Simulation summary

With PBEsol, we obtain for LaTlO3 [P63/mmc] a bulk modulus of 125 GPa.
With PBEsol, we obtain for RbKMgGeO4 [I-4] a bulk modulus of 57 GPa.
Calculations on YSc2InN4 [P-42m] with PBEsol yield a bulk modulus of 136 GPa.
Calculations on RuTi2 [I4/mmm] with PET-OMAD-S (machine-learned potential) yield a bulk modulus of 157 GPa.
With PBEsol, we obtain for Hg6ZnS2Se5 [R3m] a bulk modulus of 55 GPa.
Calculations on Pd5AgSi [P4/mmm] with PBEsol yield a bulk modulus of 178 GPa.
With PBEsol, we obtain for Au3Ni2In [P-6m2] a bulk modulus of 159 GPa.
With LDA, we obtain for SrInF6 [Fm-3m] a bulk modulus of 51 GPa.
Calculations on Mg2Y3Sc [P4/mmm] with HSE06 yield a bulk modulus of 43 GPa.
Calculations on AgTaW2Mo4 [P4/mmm] with EAM (force field) yield a bulk modulus of 243 GPa.
Calculations on LiOsCl6 [P-1] with PBEsol yield a bulk modulus of 18 GPa.
Calculations on BaSeI [Immm] with PBEsol yield a bulk modulus of 20 GPa.